Task: estimate the PBEsol result for cubic magnesium peroxide (remark: without LO-TO splitting).
Answer: ω_max(Γ) 906 1/cm